DFT results

| Formula | Symmetry | System | Functional | Remark | E_vac − E_CBM [eV] | expt. |
|---|---|---|---|---|---|---|
| YCuSTe | P21/c | (010) surface plane, 11.0 Å film | HISS+SOC | - | 4.53 | - |
| RbNbS3 | Cmc21 | (110) surface plane, 12.2 Å film | GAM | - | 4.13 | - |
| YMoN3 | C2/c | (001) surface plane, 11.5 Å film | DFT-PBEsol | - | 4.26 | - |
| In2Al2NP3 | P3m1 | (11-20) surface, 3.8 Å film | r2SCAN+D4 | - | 3.42 | - |
| β-tellurium monoiodide | C2/m | two-dimensional (2D) nanosheet, 2 layers | DFT (LDA) | - | 5.01 | - |
| In2GeSTe2 | I4mm | (100) surface plane, 8.4 Å film | DFT-HSE06 | doubtful: this k-mesh is coarse for a metal | 4.25 | - |
| YSc2N3 | P4/nmm | (100) surface plane, 9.8 Å film | DFT (LDA) | - | 2.68 | - |
| ordered PbS0.25Se0.25Te0.5 | C2/m | (010) surface plane, 4.4 Å film | DFT-PBEsol | - | 3.43 | - |
| ordered In0.6Ga0.4As0.8Sb0.2 | Cm | (010) surface plane, 8.5 Å film | vdW-DF3-opt2 | - | 4.20 | - |
| NaCl-type barium polonide | - | (110) surface plane, 5.0 Å film | sX-LDA | - | 2.47 | - |
| AuO | I41/a | (110) surface, 9.6 Å film | DFT-HSE06 | - | 6.21 | - |
| ordered InAs0.5Sb0.5 | I-42d | (110) surface plane, 8.9 Å film | DFT-HSE06 | - | 3.72 | - |
| CsZnBr3 | C2/m | (001) surface, 5.8 Å film | DFT-PBEsol | - | 2.22 | - |
| Cd2HgSSe2 | P3m1 | (11-20) surface plane, 10.6 Å film | DFT-HSE06 | - | 4.36 | - |
| TlPS3 | Immm | (110) surface, 10.2 Å film | HISS | - | 3.27 | - |
| GeBi2S4 | R-3m | sheet, 2 layers | HLE17 | - | 6.14 | - |
| Si | P21/m | (010) surface, 11.5 Å film, hydrogen-capped | WC | - | 3.41 | - |
| Ca3Ag2F8 | P2/m | (100) surface, 20.0 Å film | DFT (LDA) | - | 4.18 | - |
| CsScGeBr6 | P312 | (11-20) surface plane, 7.0 Å film | SG4 | - | 3.45 | - |
| In3Ga3S2Te4 | Cm | two-dimensional (2D) nanosheet, 2 layers | r2SCAN+D3(BJ) | - | 4.01 | - |
| YInSe2 | R3m | (11-20) surface plane, 8.1 Å film | DFT-PBEsol | - | 3.22 | - |
| In2Sb4Se4Te5 | - | two-dimensional (2D) nanosheet | DFT-HSE06 | doubtful | 4.68 | - |
| TlPO3 | P21/c | (001) surface, 6.0 Å film | r2SCAN+rVV10 | - | 2.57 | - |
| Ag2S3 | Fdd2 | (010) surface plane, 12.3 Å film | DFT (LDA) | - | 4.27 | - |
| BaPd4Ge4 | I4/m | (001) surface plane, 4.8 Å film | DFT-HSE06 | doubtful | 4.44 | - |
| CaMnF6 | C2/m | (100) surface plane, 11.7 Å film | DFT-PBEsol | - | 6.04 | - |
| Sr4PbS5 | I4/m | (110) surface plane, 20.0 Å film | DFT-PBEsol | - | 1.72 | - |
| ordered MoSe1.5Te0.5 | P2/m | two-dimensional (2D) nanosheet, 2 layers | HSE06+D3 | - | 3.50 | - |
| Sb2Te5 | C2/m | two-dimensional (2D) nanosheet, 2 layers | r2SCAN+D3(BJ) | - | 4.25 | - |
| Cs2SiH6 | Fm-3m | (110) surface, 5.9 Å film | HISS+SOC | - | 1.49 | - |
| ZnTe (zinc telluride) | R-3m | two-dimensional (2D) nanosheet, 3 layers | mTASK | - | 3.42 | ZnTe (zincblende, F-43m): electron affinity = 3.53 eV |
| Cu2SiSSe2 | Cmc21 | (100) surface plane, 5.7 Å film | DFT-HSE06 | - | 3.40 | - |